## D022 VPd3 (I4/mmm, No. 139), (001) in-plane biaxial strain of +2%
LDA (VWN) results
net moment: 0.1 μB per atom